DFT results

* bare monoclinic HfO2(-111), one impact of a neutral 25 eV Ar atom, incident at 30° from the normal, on a line that passes 0.55 Å from Hf 1.2 Å below the top and 1.68 Å from O 0.6 Å below the top, slab at 0 K, depths below the host's highest atom, negative above it: r2SCAN molecular dynamics (remark: one trajectory, not a mean) ΔE_pot(t = 1.2 fs) -0.03 eV, ΔE_pot(t = 7.1 fs) -0.04 eV, ΔE_pot(t = 13 fs) 0.07 eV, ΔE_pot(t = 18.9 fs) 0.91 eV, ΔE_pot(t = 24.9 fs) 7.17 eV, ΔE_pot(t = 30.2 fs) 19.02 eV
* bare α-quartz SiO2(0001), closed by siloxane bridges, one impact of a neutral 50 eV Ar atom, incidence: normal, impact parameters: 1.66 Å (first-layer O) and 1.59 Å (O, 0.2 Å deep), slab temperature: 0 K, depth origin: topmost host atom, positive downward: r2SCAN molecular dynamics (remark: the total energy wasn't well conserved; one trajectory, not a mean) ΔE_pot(t = 28.4 fs) 7.14 eV, ΔE_pot(t = 33.5 fs) 8.79 eV, ΔE_pot(t = 44.2 fs) 20.54 eV, ΔE_pot(t = 51.6 fs) 20.06 eV, ΔE_pot(t = 177.1 fs) 21.37 eV, ΔE_pot(t = 382.2 fs) 11.67 eV
* AlN(0001) with 0.75 ML OH and 0.25 ML H2O on top Al sites, recoil ejection of N from the surface, one trajectory with 16.32 eV imparted along the outward normal to N lying 2.87 Å below the uppermost atom and held to the surface by 4 N-Al bonds, 1.00 nm² surface cell at 0 K: r2SCAN molecular dynamics ΔE_pot(t = 41.99 fs) 12.31 eV, ΔE_pot(t = 52.49 fs) 12.69 eV, ΔE_pot(t = 62.86 fs) 13.19 eV, ΔE_pot(t = 74.76 fs) 13.66 eV, ΔE_pot(t = 85.64 fs) 13.52 eV
* non-crystalline Al2O3 with F, in reconstructed form, one impact of a neutral 15 eV Ar atom, projectile launched perpendicular to the surface, aimed to miss fluorine at height 0.7 Å by 1.32 Å and aluminum at depth 0.5 Å by 1.45 Å, 0 K substrate, negative depths lie above the highest host atom: r2SCAN molecular dynamics (remark: one trajectory, not a mean; a learned potential made the glass) ΔE_pot(t = 232.2 fs) 4.27 eV